Calculated properties

| compound | space group | case | method | result |
|---|---|---|---|---|
| Ag₂Li₂TiS₄ | I-42m | uniaxial ε_[001] = +2%, ε_⊥ = 0 | PBE0 | calculated smallest direct gap 3.961 eV; median energy of the optical transitions 6.717 eV |
| Ba2HfGeO6 | P4/mmm | -2% uniaxial strain along [100] | PBEsol | calculated band gap 1.75 eV |
| Co₃CuIn₄ | P3m1 | - | r2SCAN+rVV10 | lattice constant a 3.049 Å; density 8.276 g/cm³; mean distance to the nearest neighbour 2.612 Å |
| GeI3 | R-3 | -1.5% biaxial strain in the (10-10) plane | rev-vdW-DF2 | energy relative to the unstrained cell 1.171 meV/atom; mean in-plane stress, positive in tension -0.293 GPa |